DFT results

* moskvinite-(Y) (KNa$_2$YSi$_6$O$_{15}$), antisite Na on the K sublattice, growth conditions most conducive to defect formation: r²SCAN with HSE06 band edges ΔH$_f$ (E$_F$ = E$_{VBM}$ + E$_g$/2) 0.05 eV
* Sc5GeSe5 [C2/m], (20-1) surface, ending in Sc3GeSe2 over Sc2Se3: r2SCAN WF 3.7 eV